We ran LDA on the (010) face of InAl₂N₃ in No. 9 (film thickness 14.6 Å) and found that its calculated direct gap E_g,dir is 1.542 eV. When the (100) face of Na₂MgSnSe₄ in No. 82 (film thickness 10.3 Å) is calculated with LDA, the calculated direct gap E_g,dir is 1.682 eV. We ran HSE12s on the (100) face of Cd₂HgTe₃ in No. 36 (film thickness 13.8 Å) and found that its calculated direct gap E_g,dir is 1.723 eV. When the (110) face of rock-salt barium polonide (film thickness 7.5 Å) is calculated with sX-LDA, the calculated direct gap E_g,dir is 0.807 eV.